Computed values

Compound; Symmetry; System; Method; Remark; Result
Ni9SiTe2; P4mm, #99; -; r2SCAN; -; ΔEf -0.19 eV atom⁻¹
NbPt2; Immm, #71; -; r2SCAN; -; "ρ 16.90 g/cm³; formation energy with respect to competing phases -46 meV/atom; cohesion energy 6.70 eV atom⁻¹; Fermi-level density of states 0.53 per eV per atom"
Cs2SiAs2; Ibam, #72; -; r2SCAN+rVV10; -; computed band gap Eg 1.38 eV
Na8Al6HSi6O26Br (1-10); P1, #1; -; r2SCAN; may be polar; γ_surf 1.19 J/m2
La3SmSi4O5N6; P2_13, #198; -; r2SCAN; -; ΔEf -2.40 eV atom⁻¹
Ta2Co3Ga; P6_3/mmc, #194; -; r2SCAN; -; "maximum on-site magnetic moment 1.87 μB; saturation magnetization 0.89 T; modulus of the electron spin polarization P(EF) 11 %; lowest energy among non-FM spin configurations, referenced to FM 23 meV per magnetic atom"
ordered Sn0.5Ge0.5F4; C2/m, #12; -; r2SCAN; -; bulk modulus B0 22 GPa
Na3GaP2; Ibam, #72; -; r2SCAN; -; "ρ 2.46 g/cm³; formation energy with respect to competing phases -2 meV/atom; cohesion energy 2.68 eV atom⁻¹"
Ti5N2; C2/c; -; r2SCAN; -; cell volume per atom 13.1 Å³ per atom
Hf8N; Pnnm; (100) surface; r2SCAN; -; γ_surf 2.12 J/m2
HoZnPO; P4/nmm, #129; -; r2SCAN; 4f moments left out; net magnetic moment μ 0.00 μB per atom
BiAuSe2; P2/m, #10; -; r2SCAN+rVV10; -; computed band gap Eg 0.27 eV
Ba2CoSbO6; P-6m2, #187; -; r2SCAN+U; -; computed minimum direct energy gap 2.32 eV
Ba2Ta2O7 (010); Cmcm, #63; -; r2SCAN; -; ionization potential (IP) 7.07 eV
PtGeSbS4Cl3; P-1, #2; Ga_Ge; the study of a defect (r2SCAN+rVV10, against HSE06's band edges, with one trapped carrier's self-interaction removed); -; formation energy of the defect with the Fermi level at mid-gap, under growth conditions that favour it 0.72 eV
Ca5In2Te6; R-3m, #166; -; r2SCAN; -; cell volume per atom 32.5 Å³ per atom